Crystal	Symmetry	System	Method	Remark	Result
hexagonal CrMo2CN2(11-20) surface	P-6m2, no. 187	film 8.5 angstroms in thickness	DFT (PBEsol)	-	WF 4.4 eV
monoclinic BaPbHgO2Br2	Cm, no. 8	neutral Pb monovacancy, supercell size: 28 atoms	DD-r2SCANH	-	theoretical largest spacing between adjacent energy levels near the Fermi level 2.591 eV; theoretical E_gap (HOMO-LUMO) 2.231 eV
tetragonal ScZrBi(001) surface	P4/nmm, no. 129	film 7.9 angstroms in thickness	r2SCAN meta-GGA	-	WF 2.8 eV
hexagonal Ta3AsP2(11-20) surface	P-6m2, no. 187	film 9.9 angstroms in thickness	HSE06 hybrid DFT	doubtful: it includes the strain energy of another functional's geometry	specific surface energy 2.6 J/m2
orthorhombic Cs2Ni3Te4(110) surface	Fmmm, no. 69	film 5.7 angstroms in thickness	DFT (PBEsol)	-	WF 2.9 eV
trigonal Ti6Pb2O	P-3m1, no. 164	Mn-on-Pb substitution, substitution level 1/6	DFT (PBEsol)	-	a-axis length 5.886 angstrom; c lattice constant 4.745 angstrom; doped-site bond distance d_avg, averaged over the 12 nearest neighbours 2.854 angstrom; volumetric strain based on volume per atom -1.966 %
tetragonal Sr6Sb3O2(101) surface	I4/mmm, no. 139	film 9.7 angstroms in thickness	DFT (PBEsol)	-	specific surface energy 0.6 J/m2
rhombohedral Co2Al3	R-3m, no. 166	-	MACE-MPA-0 (machine-learned potential)	-	arithmetic mean of the Voigt and Reuss shear moduli 55.41 GPa; isotropic Young's modulus in the Voigt–Reuss–Hill (VRH) scheme 145.4 GPa; elastic stiffness constant C11 196.0 GPa; elastic stiffness constant C12 94.00 GPa; elastic stiffness constant C13 73.42 GPa; elastic stiffness constant C33 295.7 GPa